DFT results

At the r²SCAN level, LaGa2 (space group I41/amd) shows an average Bader volume of La of 24.0 Å3 and an average Bader volume of Ga of 23.7 Å3.

At the r²SCAN level, NbFe4B2 (space group Cmmm) shows an average Bader volume of Nb of 12.3 Å3, an average Bader volume of Fe of 10.7 Å3 and an average Bader volume of B of 9.4 Å3.

At the r2SCAN+rVV10 level, C8H10Cl2O4Pb2 (space group P2_1/c) shows an average Bader volume of Pb of 21.2 Å3, an average Bader volume of H of 6.7 Å3, an average Bader volume of C of 7.0 Å3, an average Bader volume of O of 14.5 Å3 and an average Bader volume of Cl of 28.7 Å3.

According to r2SCAN+rVV10, C24H20Cl2CuN4O4 (space group P-1) has an average Bader volume of N of 10.6 Å3, an average Bader volume of H of 5.0 Å3, an average Bader volume of Cu of 10.1 Å3, an average Bader volume of C of 9.9 Å3, an average Bader volume of O of 16.7 Å3 and an average Bader volume of Cl of 31.9 Å3.

At the r²SCAN level, intermetallic LaPd2Ag (space group Pmmn) shows an average Bader volume of La of 20.8 Å3, an average Bader volume of Pd of 20.8 Å3 and an average Bader volume of Ag of 19.9 Å3.

At the r²SCAN level, CdZn4Se4S (space group Imm2) shows an average Bader volume of Cd of 20.9 Å3, an average Bader volume of Zn of 14.6 Å3, an average Bader volume of Se of 31.3 Å3 and an average Bader volume of S of 27.8 Å3.

At the r²SCAN level, K5AmMo4O16 (space group P2/m) shows an average Bader volume of K of 19.4 Å3, an average Bader volume of Am of 18.6 Å3, an average Bader volume of Mo of 10.8 Å3 and an average Bader volume of O of 17.3 Å3.

At the r2SCAN+rVV10 level, beta-TeI (space group C2/m) shows an average Bader volume of Te of 32.7 Å3 and an average Bader volume of I of 44.8 Å3.

At the r2SCAN+rVV10 level, sodium yttrium gallium iodide (Na2YGaI6) (space group R3) shows an average Bader volume of Na of 10.1 Å3, an average Bader volume of Y of 16.0 Å3, an average Bader volume of Ga of 24.6 Å3 and an average Bader volume of I of 53.0 Å3.

At the r²SCAN level, AcScO2S (space group P4mm) shows an average Bader volume of Sc of 9.7 Å3, an average Bader volume of Ac of 22.4 Å3, an average Bader volume of O of 15.7 Å3 and an average Bader volume of S of 32.8 Å3.

According to r²SCAN, barium platinum sulfide (Ba6Pt2S) (space group R-3) has an average Bader volume of Ba of 47.0 Å3, an average Bader volume of Pt of 47.3 Å3 and an average Bader volume of S of 38.4 Å3.

According to r²SCAN, intermetallic Sc5AgIn4 (space group P4/mmm) has an average Bader volume of Sc of 13.5 Å3, an average Bader volume of Ag of 26.6 Å3 and an average Bader volume of In of 31.2 Å3.

At the r²SCAN level, intermetallic NiRh6Al5 (space group Cmmm) shows an average Bader volume of Ni of 10.5 Å3, an average Bader volume of Rh of 20.2 Å3 and an average Bader volume of Al of 5.0 Å3.

According to r²SCAN, intermetallic CaAu4Zn2Ga (space group R-3m) has an average Bader volume of Ca of 13.7 Å3, an average Bader volume of Au of 23.7 Å3, an average Bader volume of Zn of 14.2 Å3 and an average Bader volume of Ga of 12.3 Å3.

At the r²SCAN level, Ti2Ge3Si (space group C222_1) shows an average Bader volume of Ti of 10.4 Å3, an average Bader volume of Ge of 17.9 Å3 and an average Bader volume of Si of 17.5 Å3.

At the r²SCAN level, Ca2PdZn4Ge3 (space group P-4m2) shows an average Bader volume of Ca of 14.1 Å3, an average Bader volume of Pd of 21.9 Å3, an average Bader volume of Zn of 16.0 Å3 and an average Bader volume of Ge of 23.8 Å3.

According to r2SCAN+U, CaFeSiO5 (space group C2/c) has an average Bader volume of Ca of 11.5 Å3, an average Bader volume of Fe of 6.8 Å3, an average Bader volume of Si of 2.8 Å3 and an average Bader volume of O of 13.5 Å3.

At the r²SCAN level, intermetallic La2Ni7Al3 (space group P2/m) shows an average Bader volume of La of 20.1 Å3, an average Bader volume of Ni of 16.2 Å3 and an average Bader volume of Al of 9.8 Å3.

According to r²SCAN, intermetallic Ho3Ni6Ga2 (space group Im-3m) has an average Bader volume of Ho of 17.6 Å3, an average Bader volume of Ni of 13.9 Å3 and an average Bader volume of Ga of 16.7 Å3.

According to r2SCAN+rVV10, C26H34N4O10 (space group P-1) has an average Bader volume of C of 10.2 Å3, an average Bader volume of H of 4.0 Å3, an average Bader volume of O of 18.1 Å3 and an average Bader volume of N of 13.6 Å3.

At the r2SCAN+rVV10 level, bismuth indium telluride (Bi3InTe6) (space group Cmc2_1) shows an average Bader volume of Bi of 27.6 Å3, an average Bader volume of In of 24.9 Å3 and an average Bader volume of Te of 40.7 Å3.

According to r²SCAN, intermetallic Sc6PtZn3 (space group P2_1/m) has an average Bader volume of Sc of 13.1 Å3, an average Bader volume of Pt of 33.3 Å3 and an average Bader volume of Zn of 27.4 Å3.

At the r²SCAN level, magnesium titanium selenide (MgTi2Se4) (space group C2/m) shows an average Bader volume of Mg of 6.0 Å3, an average Bader volume of Ti of 10.4 Å3 and an average Bader volume of Se of 30.2 Å3.

According to r²SCAN, sodium thallium beryllium fluoride (NaTlBe2F6) (space group C2/c) has an average Bader volume of Na of 8.2 Å3, an average Bader volume of Tl of 26.8 Å3, an average Bader volume of Be of 1.3 Å3 and an average Bader volume of F of 15.4 Å3.